First-principles data

Q: What does HSE06 give for Na3NbS2Se2 (space group Fmm2)?
A: The lattice constant a is 9.507 Å, the lattice parameter b is 11.06 Å and the cell parameter along the c axis is 7.577 Å.

Q: What does r²SCAN give for ScHfZnIn (space group P4mm)?
A: The ΔE_f is -0.33 eV atom⁻¹.

Task: estimate the r2SCAN+rVV10 result for the neutral V_Se defect in FeTeSe (space group P2/m) (24-atom cell, chemical potentials of the pure elements) (remark: doubtful: it includes the strain energy of another functional's geometry).
Answer: energy of formation 2.45 eV

Q: What does HSE12 give for the neutral V_O defect (next to 1 Cu and 3 In) in CuIn4AlO8 (space group F-43m) (calculated in a cell of 28 atoms)?
A: The total spin moment m_s of the cell is 0.000 μ_B and the maximum local spin moment is 0.000 μ_B.

Q: What does PBEsol give for HoH2O2Cl(010) (space group P21/m) (5.4-Å-thick slab)?
A: The surface formation energy is 0.61 J/m².

Task: estimate the r²SCAN result for LaZnPS(11-20) (space group R-3m) (6.5-Å-thick slab).
Answer: E_vac − E_CBM 2.79 eV

Task: estimate the LDA result for the Li_In defect in alpha′-Ag3In (1-in-8 replacement).
Answer: mean density of states in a window of roughly ±0.4 eV centred on E_F 0.289 states/eV per atom

Q: What does HSE06 give for the neutral V_Y defect in Y2Sc2CSb2 (space group I4/mmm) (calculated in a cell of 35 atoms)?
A: The mean density of states in a window of roughly ±0.4 eV centred on E_F is 0.547 states/eV per atom.

Q: What does HSEsol give for the (10-10) surface of NbIr3 (space group P63/mmc) (9.6 Å film)?
A: The calculated bandgap is 0.00 eV.

Q: What does evGW0@r2SCAN give for Bi2SSeTe (space group P21/m)?
A: The calculated bandgap is 0.74 eV.

Q: What does TASK give for the (001) surface of MgS (space group P42/mnm) (10.2 Å film)?
A: The ionization energy is 6.40 eV.

Q: What does optB88-vdW give for the S_F defect in SrPO3F (space group P21/c) (1-in-4 replacement)?
A: The total spin moment m_s of the cell is 1 μ_B and the maximum local spin moment is 0.662 μ_B.

Task: estimate the HSE12 result for CrGe2(001) (space group Pnma) (8.2-Å-thick slab).
Answer: calculated bandgap 0.00 eV

Q: What does r²SCAN give for the neutral H_i defect in MgIn2HfO6 (space group R3) (calculated in a cell of 40 atoms)?
A: The largest displacement magnitude among host-lattice atoms is 0.268 Å.

Q: What does r²SCAN give for Nb2Au3 (space group I4/mmm)?
A: The mean density of states in a window of roughly ±0.2 eV centred on E_F is 0.648 states/eV per atom.

Task: estimate the r²SCAN result for Sc2Zn2Al (space group P4/mbm).
Answer: cell volume per atom 18.4 A^3/atom

Q: What does r2SCAN+D3(BJ)-ATM give for O substituting for N in HfTiN (space group P3m1) (1 in 9)?
A: The substitutional energy is -1.61 eV.

Task: estimate the PBEsol+SOC result for the (100) surface of CoGe (space group Pnma) (5.4 Å film).
Answer: work function 4.79 eV

Task: estimate the HSE06 result for the As_Se defect (next to 2 Ti and 1 Zr) in a sheet of HfZrTi2Se8 (1-in-32 replacement) (remark: doubtful: it includes the strain energy of another functional's geometry).
Answer: substitutional energy 2.09 eV

Task: estimate the HSE06 result for the Zr_La defect in BaLaAlS4 (space group P21/m) (1-in-4 replacement).
Answer: calculated maximum gap around the Fermi energy 1.702 eV, calculated highest occupied to lowest unoccupied eigenvalue gap 0.828 eV, total spin moment m_s of the cell 1 μ_B and maximum local spin moment 0.572 μ_B

Q: What does HSE06 give for Ba2H2O2ClI (space group P3m1)?
A: The calculated maximum gap around the Fermi energy is 4.707 eV and the calculated highest occupied to lowest unoccupied eigenvalue gap is 4.707 eV.

Q: What does PBEsol give for Zr substituting for Ta in TaMoCo5Pt (space group Amm2) (16.7% Zr)?
A: The mean density of states in a window of roughly ±0.4 eV centred on E_F is 0.893 states/eV per atom, the spin polarisation in the vicinity of the Fermi level is -7.78 %, the total spin moment m_s of the cell is 10.55 μ_B and the maximum local spin moment is 0.526 μ_B.

Task: estimate the LDA result for the Bi_Nb defect (site 1 of 2) in NbS3-I (space group P-1) (1-in-8 replacement) (remark: doubtful: it includes the strain energy of another functional's geometry).
Answer: substitutional energy 3.62 eV

Q: What does MS-B86bl give for the neutral V_Ru defect in Mo3Ru2Ni (space group P-6m2) (calculated in a cell of 54 atoms)?
A: The mean density of states in a window of roughly ±0.4 eV centred on E_F is 0.907 states/eV per atom.